Cu2AuInTiSe4 (P-42m) / DSH / calculated minimum direct band gap 2.318 eV
rhombohedral Mn2WV2 (#166), lattice parameters set to V2WMo2 values / PBEsol (remark: doubtful) / density of states within about 0.2 eV of the Fermi energy 1.133 states/eV per atom / spin polarisation in the vicinity of the Fermi level 47.19 % / maximum spin magnetic moment on a single atom 1.266 μ_B